| Compound | Space group | Theory | Bulk modulus B0 [GPa] |
|---|---|---|---|
| ordered Cd0.2Hg0.2Zn0.6Te | Cm, monoclinic | Stillinger-Weber (force field) | 48 |
| PdW | P4/mmm, tetragonal | DFT (PBE) | 256 |